GaZnTi$_2$ (No. 123), substitutional Pb impurity at the Ga site (Pb$_\text{Ga}$), 1 in 8; r2SCAN+SOC; density of states within about 0.4 eV of the Fermi level: 0.801 states/eV per atom
RuO2 (Pa-3), V substituting for Ru, 1 in 8; HSE06; density of states within about 0.4 eV of the Fermi level: 0.321 states/eV per atom
MgCd3Te4 (P-43m), Sb substituting for Te, 1 in 16; AM05; calculated widest gap near the Fermi level: 1.008 eV; calculated gap between filled and empty levels: 0.000 eV
ScZrSi (P4/nmm), neutral Si vacancy, 24-atom cell; r2SCAN+SOC; density of states within about 0.4 eV of the Fermi level: 0.788 states/eV per atom
Al$_2$Ga$_5$Sb$_7$ (No. 8), substitutional Cd impurity at the Ga site (Cd$_\text{Ga}$) (site 2 of 5), 1 in 15; PBEsol+D3(BJ); calculated gap between filled and empty levels: 0.000 eV
hcp Ni (P63/mmc), (10-11) surface, 9.4 Å film; vdW-DF2; work function: 4.63 eV [experiment: Ni (Fm-3m): work function 5.04 eV]
Pd$_3$Co (No. 166), (11$\bar{2}$0)-oriented surface, 5.4 Å film; MEAM (force field); surface energy: 1.87 J/m2
Ga$_3$NAsSb (No. 8), neutral N self-interstitial (N$_\text{i}$), 36-atom cell; PBEsol; density of states within about 0.4 eV of the Fermi level: 0.142 states/eV per atom
Li2HfZr3N6 (Cm); RPA@r2SCAN; energy of mixing from LiHf2N3 and LiZr2N3 in the P-3m1 structure: 6.664 meV/atom
KH3Cu2P2O8F2 (C2/m); r2SCAN+D3(BJ)-ATM; largest spin moment on one atom: 0.743 μB
Ni$_2$TiHf (No. 166), (11$\bar{2}$0)-oriented surface, 8.3 Å film; r2SCAN+rVV10; density of states within about 0.2 eV of the Fermi level: 0.796 states/eV per atom
Al$_3$Ga$_2$As$_5$ (No. 5), neutral vacancy on the Al sublattice (V$_\text{Al}$) (site 1 of 2), 40-atom cell, from the pure elements; r2SCAN; formation energy: 4.47 eV
Mg$_2$Sr$_3$ (No. 123), neutral vacancy on the Sr sublattice (V$_\text{Sr}$) (site 3 of 4), 40-atom cell; r2SCAN; mean outward shift of the defect site's first shell of neighbours: -0.336 Å; largest shift of a host atom: 0.654 Å
Pm$_2$O$_3$ (No. 164), neutral Li interstitial (Li$_\text{i}$), 30-atom cell, Pm-rich; SCAN (remark: doubtful: it includes the strain energy of another functional's geometry); formation energy: 1.94 eV
Bi$_2$MgGa (No. 123); r2SCAN (remark: doubtful: the cell and its end members may not have kept one structure); energy of mixing from GaBi3 and GaMg3 in the Pm-3m structure: -44.61 meV/atom
GdNbO4 (C2/c), (110) surface, 9.6 Å film; HSEsol; largest spin moment on one atom: 6.938 μB